With r²SCAN, we obtain for In3Ga6As8Te in R3m (far pair) (remark: doubtful) a pair interaction energy (negative = attractive) of 0.198 eV. Calculations on trigonal Ta5CdS12 in P31m, trigonal (dopant pair: middle) with rev-vdW-DF2 (remark: doubtful: it includes the strain energy of another functional's geometry) yield a pair interaction energy (negative = attractive) of -0.819 eV. Calculations on monoclinic Zr7TaAu2C4As2 in Cm, monoclinic (closely spaced dopants) with GGA-PBEsol (remark: doubtful) yield a pair interaction energy (negative = attractive) of -0.005 eV. With HSE, we obtain for Mo15Si2Sb10 in Cm (middle pair) (remark: doubtful: it includes the strain energy of another functional's geometry) a pair interaction energy (negative = attractive) of -0.120 eV. With optB88-vdW, we obtain for triclinic Sr4Ta2PN5 in P1, triclinic (dopant pair: middle) (remark: doubtful: it includes the strain energy of another functional's geometry) a pair interaction energy (negative = attractive) of -0.469 eV. With r²SCAN, we obtain for tetragonal Ag10FeCu5 in P4mm, tetragonal (dopant pair: middle) (remark: doubtful: the run may have ended in a false, metastable or unconverged electronic or spin state) a pair interaction energy (negative = attractive) of 0.006 eV. Calculations on orthorhombic Ti4MoRh11 in Amm2, orthorhombic (closely spaced dopants) with HSE (remark: doubtful: it includes the strain energy of another functional's geometry) yield a pair interaction energy (negative = attractive) of 0.141 eV. With GFN1-xTB (tight binding), we obtain for triclinic Pt7SbS8 in P1, triclinic (dopant pair: middle) a pair interaction energy (negative = attractive) of 0.157 eV. Calculations on rhombohedral Zr8ZnO9 in R3, rhombohedral (large pair separation) with r²SCAN (remark: doubtful: the cell, or its vacuum, may be too small for this result) yield a pair interaction energy (negative = attractive) of 0.386 eV. Calculations on triclinic Ti6RuSi11 in P1, triclinic (dopant pair: middle) with MS-PBEl (remark: doubtful: it includes the strain energy of another functional's geometry) yield a pair interaction energy (negative = attractive) of -0.545 eV. Calculations on triclinic La3Y6In9Bi2Te16 in P1, triclinic (dopant pair: middle) with DFT-LDA (remark: doubtful: it includes the strain energy of another functional's geometry) yield a pair interaction energy (negative = attractive) of 0.241 eV. With r²SCAN, we obtain for monoclinic Ru8PbB9 in Cc, monoclinic (dopant pair: middle) (remark: doubtful: the cell, or its vacuum, may be too small for this result) a pair interaction energy (negative = attractive) of 0.140 eV. With r2SCAN+rVV10, we obtain for cubic TiCo7Al8 in Fd-3m, cubic (large pair separation) (remark: doubtful: the reference from which the result counts may be unsound) a pair interaction energy (negative = attractive) of 0.826 eV. Calculations on monoclinic BaNb6AgO9 in Cm, monoclinic (closely spaced dopants) with HSE (remark: doubtful: it includes the strain energy of another functional's geometry) yield a pair interaction energy (negative = attractive) of -1.084 eV. Calculations on Al25Te2P27 in Imm2 (middle pair) with SevenNet-l3i5 (machine-learned potential) (remark: doubtful) yield a pair interaction energy (negative = attractive) of -0.051 eV. With PET-OMat-S (machine-learned potential), we obtain for rhombohedral Na9Li6Mg in R3m, rhombohedral (dopant pair: middle) (remark: doubtful: the cells may differ in a second way, such as a distortion that only some of them made, so their differences needn't come from the stated change) a pair interaction energy (negative = attractive) of -0.219 eV. Calculations on orthorhombic Y4IrSi7 in Cmmm, orthorhombic (closely spaced dopants) with optB88-vdW (remark: doubtful: it includes the strain energy of another functional's geometry) yield a pair interaction energy (negative = attractive) of 2.760 eV. With GFN1-xTB (tight binding), we obtain for orthorhombic Zr2Rh25 in Immm, orthorhombic (closely spaced dopants) a pair interaction energy (negative = attractive) of 0.862 eV. Calculations on monoclinic ordered Hf1.5Zr6.5WP9 in C2, monoclinic (closely spaced dopants) with PET-OMat-S (machine-learned potential) yield a pair interaction energy (negative = attractive) of 0.180 eV. Calculations on orthorhombic La4Pt2Pd6Al7Ni in Amm2, orthorhombic (dopant pair: middle) with HISS (remark: doubtful: it includes the strain energy of another functional's geometry) yield a pair interaction energy (negative = attractive) of -0.104 eV. With MS0, we obtain for trigonal Fr5RbH2Cl4 in P3m1, trigonal (large pair separation) (remark: doubtful: it includes the strain energy of another functional's geometry) a pair interaction energy (negative = attractive) of 0.022 eV. Calculations on Mg2Ag2Ga2Se5I in Cc (far pair) with GGA-PBEsol (remark: doubtful) yield a pair interaction energy (negative = attractive) of 0.095 eV. Calculations on orthorhombic ordered Ca2Pt4Al2.5Ga0.5Si in Cmm2, orthorhombic (large pair separation) with DFT-LDA (remark: doubtful: it includes the strain energy of another functional's geometry) yield a pair interaction energy (negative = attractive) of 0.003 eV. Calculations on triclinic Zn4NiP7 in P1, triclinic (large pair separation) with SG4 (remark: doubtful: it includes the strain energy of another functional's geometry) yield a pair interaction energy (negative = attractive) of -1.528 eV.